According to r2SCAN with HSE06 band edges, an Er_Zr center in monoclinic zirconium dioxide (atoms exchanged with reservoirs of the pure elements) (remark: the guest's 4f shell is frozen; not checked against measurements) has a defect formation energy with E_F halfway between the VBM and CBM of 0.94 eV and a stable charge state q at midgap E_F of -1 e.
At the HSE06 level, a Sr_Ge center in zinc blende GeSi in #216 (atoms exchanged with reservoirs of the pure elements) (remark: not converged with the cell's size; not checked against measurements) shows a defect formation energy with E_F halfway between the VBM and CBM of 3.41 eV, a stable charge state q at midgap E_F of -1 e, a formation energy (charge 0, Fermi level at VBM) of 3.52 eV, a formation energy (charge -1, Fermi level at VBM) of 3.96 eV and a formation energy (charge -2, Fermi level at VBM) of 4.76 eV.
At the rev-vdW-DF2 with HSE06 band edges level, a Ta_Mo center in 3R-molybdenum disulphide in #160 (atoms exchanged with reservoirs of the pure elements) (remark: not checked against measurements) shows a defect formation energy with E_F halfway between the VBM and CBM of -1.06 eV and a stable charge state q at midgap E_F of -1 e.
At the r2SCAN with HSE06 band edges level, interstitial Na in B-Ta2O5 in C2/c (with the pure elements as reservoirs) (remark: a lower state may be missing; not checked against measurements) shows a defect formation energy with E_F halfway between the VBM and CBM of -1.97 eV and a stable charge state q at midgap E_F of 1 e.
At the HSE06 level, Cu on B's site in cubic BN (with the pure elements as reservoirs) (remark: not checked against measurements) shows a defect formation energy with E_F halfway between the VBM and CBM of 7.75 eV, a stable charge state q at midgap E_F of -1 e, a formation energy (charge +1, Fermi level at VBM) of 8.01 eV, a formation energy (charge 0, Fermi level at VBM) of 8.77 eV, a formation energy (charge -1, Fermi level at VBM) of 10.65 eV and a formation energy (charge -2, Fermi level at VBM) of 14.38 eV.
At the rev-vdW-DF2 with HSE06 band edges level, a Zr_Hf center in o-hafnia in #29 (atoms exchanged with reservoirs of the pure elements) (remark: not checked against measurements) shows a defect formation energy with E_F halfway between the VBM and CBM of 0.14 eV and a stable charge state q at midgap E_F of 0.00 e.
According to r2SCAN with HSE06 band edges, an Asᵢ center in beta-molybdenum disilicide (atoms exchanged with reservoirs of the pure elements) (remark: an unsure finite-size correction; a lower state may be missing; not checked against measurements) has a defect formation energy with E_F halfway between the VBM and CBM of 9.38 eV and a stable charge state q at midgap E_F of -1 e.
According to r2SCAN+rVV10 with HSE06 band edges, a B_Sb center in zinc blende aluminum antimonide (atoms exchanged with reservoirs of the pure elements) (remark: not checked against measurements) has a defect formation energy with E_F halfway between the VBM and CBM of 2.10 eV and a stable charge state q at midgap E_F of -2 e.
At the r2SCAN with HSE06 band edges level, an Y_Sr center in cubic STO in #221 (atoms exchanged with reservoirs of the pure elements) (remark: not checked against measurements) shows a defect formation energy with E_F halfway between the VBM and CBM of -1.95 eV and a stable charge state q at midgap E_F of 1 e.
According to HSE06, Rh on Si's site in β-Si3N4 in P63/m (with the pure elements as reservoirs) (remark: a hybrid suits this metal reservoir poorly; not checked against measurements) has a defect formation energy with E_F halfway between the VBM and CBM of 6.59 eV, a stable charge state q at midgap E_F of -1 e, a formation energy (charge +1, Fermi level at VBM) of 6.22 eV, a formation energy (charge 0, Fermi level at VBM) of 7.34 eV, a formation energy (charge -1, Fermi level at VBM) of 9.48 eV and a formation energy (charge -2, Fermi level at VBM) of 12.79 eV.
According to r2SCAN with HSE06 band edges, a Ruᵢ center in ScAl₇N₈ in #8 (chemically ordered alloy, elemental reservoirs (Δμ_i = 0 for all species)) (remark: a lower state may be missing; an unsure finite-size correction; not checked against measurements) has a defect formation energy with E_F halfway between the VBM and CBM of 6.21 eV and a stable charge state q at midgap E_F of 2 e.
According to r2SCAN with HSE06 band edges, a Cd_Pb center in orthorhombic perovskite PZO in #55 (Wyckoff 4h site, 8 O neighbours at 2.73 Å on average, chemical potentials of the pure elements) (remark: not checked against measurements) has a defect formation energy with E_F halfway between the VBM and CBM of 0.60 eV and a stable charge state q at midgap E_F of 0.00 e.